{"compound": "Ge2Pd3Pt2Sn3", "space_group": "P3m1, trigonal", "system": "at p = 2 GPa", "method": "optB88-vdW", "mean density of states in a window of roughly ±0.2 eV centred on EF [states/eV per atom]": 0.452}
{"compound": "CdCl2-type Cl2Ni", "system": "(0001)-plane biaxial strain: +2%, cell clamped out of plane", "method": "rev-vdW-DF2", "lowest zone-centre optic mode frequency (negative when imaginary) [cm-1]": 163.6}
{"compound": "AlGa3In2P6", "space_group": "Cm, monoclinic", "method": "PET-MAD-S 1.6 (machine-learned potential)", "formation energy per atom [eV/atom]": -0.48}
{"compound": "C2TaV", "space_group": "P-6, hexagonal", "system": "biaxially strained by +1.2% in the (11-20) plane", "method": "DFT-PBEsol", "computed energy band gap [eV]": 0.00}